DFT results

At the ωB97X-D3(BJ) level, gaseous MoF5(SMe)⁺ (doublet, cation of: pentafluoro(methanethiolato)molybdenum) shows a Hirshfeld charge q(Mo) of 1.17 e, a lowest Hirshfeld (stockholder) charge at any one fluorine centre of -0.13 e, a max. Hirshfeld charge on one F atom of -0.10 e, a Hirshfeld charge on the methanethiolato ligand of 0.45 e, a spin population (Hirshfeld) of the molybdenum atom of 0.01 and a lowest spin population on an individual fluorine atom from Hirshfeld analysis of -0.01.
At the ωB97M-V/SMD//B3LYP-D4 with 12 explicit outer waters level, the loss of H⁺ from [WO3(OH)]⁻ to give [WO4]²⁻ in aqueous solution (remark: this method missed its lab check; the method's mean absolute error on like measurements is 1.6 log units) shows a −log Ka at 25 °C of 4.1 and a standard molar Gibbs energy of reaction at 25 °C of 23.2 kJ mol⁻¹.